Computed values

Formula, Space group, Case, Functional, Remark, Result, experiment
GaAlAsSb, P3m1, "(11-20) facet, 4.2-Å-thick slab", LDA, -, electron affinity χ 4.04 eV, -
WMoN2 (tungsten molybdenum nitride), P3m1, -, SevenNet-0 (machine-learned potential), -, B0 283 GPa, -
Bi2Sb2Se3Te3, Cm, -, PET-OMAD-S+D3(BJ) (machine-learned potential), -, average volume per atom 28.1 Å^3/atom, -
W2MoS3Se3, Cm, "isolated sheet, 2 monolayers", PBE+D3(BJ), -, average nearest-neighbor distance 2.444 Å; height difference Δz between the highest and lowest atoms 9.683 Å; average spacing between neighboring layers 6.247 Å, -
hcp Cu, P63/mmc, "(10-11) surface, 5.9 Å film", LDA, -, N(E) within ~0.2 eV of EF 0.360 states/eV per atom, -
L12 Fe3Pt, Pm-3m, "neutral O interstitial, 32-atom cell, Fe-rich", GGA-PBEsol, -, E_form -1.81 eV, -
In3PAs2, P3m1, "(11-20) facet, 8.6-Å-thick slab", LDA, -, electron affinity χ 4.24 eV, -
intermetallic K2Ga3, I4/mmm, "neutral gallium vacancy (4-fold site), potassium-rich, 30 atoms/cell", PBE+D3(BJ), doubtful: it includes the strain energy of another functional's geometry, E_form 1.02 eV, -
GaAl2N3 (gallium aluminum nitride), Cmc2_1, "(100) facet, 9.4-Å-thick slab", GGA-PBEsol, -, electron affinity χ 3.28 eV, -
LiGaTe2, -, "(11-20) film, about 11 Å thick (on the ordered crystal's own axes)", r²SCAN, -, electron affinity χ 4.40 eV, -
GaAl4As5 (gallium aluminum arsenide), Imm2, "(010) facet, 10.1-Å-thick slab", GGA-PBE, doubtful: it includes the strain energy of another functional's geometry, surface energy 0.71 J m-2, -
Al4As3P, P-43m, -, HSE, doubtful: it includes the strain energy of another functional's geometry, ΔH_mix relative to AlP (F-43m) and AlAs (F-43m) 5.388 meV per atom, -
MgCdS2 (magnesium cadmium sulfide), P3m1, "selenium on the sulfur site (next to 1 Cd and 3 Mg), 1 of 18 replaced", vdW-DF2, doubtful: it includes the strain energy of another functional's geometry, substitution energy 0.65 eV, -
HfWCGe, R3m, "boron on the carbon site, 1 of 7 replaced", GGA-PBEsol, -, substitution energy 0.08 eV, -
Ga2In2AsPSb2, Pm, -, GGA-PBE, -, ρ_calc 5.145 g/cc; average nearest-neighbor distance 2.546 Å; mean bond length at the As site for 4-fold coordination 2.637 Å; mean bond length at the P site for 4-fold coordination 2.561 Å, -
MoGe, P6/mmm, "(10-10) surface, 6.2 Å film", GGA-PBE, -, surface energy 1.77 J m-2, -
InGa2Se3 (indium gallium selenide), P3m1, "neutral gallium vacancy (site 1 of 4), 36-site supercell", PBE+D3(BJ), doubtful, total spin magnetic moment of the cell 0.105 Bohr magnetons; largest single-site spin moment (m_max) 0.004 Bohr magnetons, -
2-manganese tetraphosphide, P-1, "(010) facet, 10.7-Å-thick slab", GGA-PBEsol, doubtful, average nearest-neighbor distance 2.188 Å; distance between the top and bottom atomic planes of the slab 8.986 Å; minimum atomic pair distance r_min 2.116 Å, -
Mg3Sn, P63/mmc, "neutral Sn vacancy, 24-atom cell", LDA, -, N(E) within ~0.4 eV of EF 0.433 states/eV per atom, -
β-gallium oxide, -, "(100) facet, 11.9-Å-thick slab", PBE+D3, doubtful: it includes the strain energy of another functional's geometry, surface energy 0.69 J m-2, -
rock-salt potassium chloride, Fm-3m, "sulfur on the chlorine site, 1 of 16 replaced", GGA-PBE, doubtful: it includes the strain energy of another functional's geometry, substitution energy 3.55 eV, -
α-magnesium, -, -, PET-OMAD-S (machine-learned potential), -, polycrystalline shear modulus in the Voigt-Reuss-Hill approximation 19.65 GPa; E_Hill 49.76 GPa; elastic constant C11 62.88 GPa; elastic constant C12 25.17 GPa; elastic constant C13 18.91 GPa; elastic constant C33 67.66 GPa, "shear modulus = 17.2 GPa (293 K), Young's modulus = 44 GPa (hcp, 293 K), C11 = 59.2 GPa (hexagonal, single crystal, 298 K, adiabatic), C12 = 26.2 GPa (hexagonal, single crystal, 293 K, ultrasonic), C13 = 21.68 GPa (hcp, 80 K), C33 = 61.35 GPa (hcp, single crystal, 298 K, adiabatic)"
HfTiO4 (hafnium titanate), I4_1/amd, -, GGA-PBE, -, "orientationally averaged electronic relative permittivity εr,∞ 4.960", -
NbMoPd2Si2 (niobium molybdenum palladium silicide), Pmn2_1, -, GGA-PBE, -, N(E) within ~0.4 eV of EF 0.578 states/eV per atom, -
Hf4CoIr3Sb4, P-43m, "Te substituting for Sb, 1 in 8", r²SCAN, -, substitution energy 1.43 eV, -
CaMoO4 (calcium molybdate), -, "slab model of the (001) surface, around 8 angstroms thick, outermost oxygen swapped out for sulfur", r²SCAN, -, electron affinity χ 4.88 eV, -
Al2TeSe, R3m, "isolated sheet, number of layers: 1", PBE+D3(BJ), doubtful, E_vac − E_VBM 5.16 eV, -
Hf2ZrMoPb2, Immm, -, AM05, -, computed band gap 0.00 eV, -
intermetallic Ti2PdZn, P4/mmm, -, revPBE, -, N(E) within ~0.2 eV of EF 1.043 states/eV per atom; mean magnitude of the group velocity on the Fermi surface 2.730 10⁵ m/s, -
HfSiC2, P3m1, "(11-20) facet, 10.1-Å-thick slab", PW91, -, computed lowest direct bandgap 1.314 eV, -
Zn2HfO4 (zinc hafnium oxide), I4_1/amd, "nitrogen on the oxygen site, 1 of 16 replaced", SevenNet-0+D3(BJ) (machine-learned potential), -, substitution energy 4.45 eV, -
ZrSeS2, Pm, -, r2SCAN+D3(BJ), -, unit-cell parameter a 5.245 Å; b lattice parameter 3.678 Å; length of lattice vector c 9.255 Å; ρ_calc 4.397 g/cc; average nearest-neighbor distance 2.389 Å; β (conventional cell) 97.67 deg, -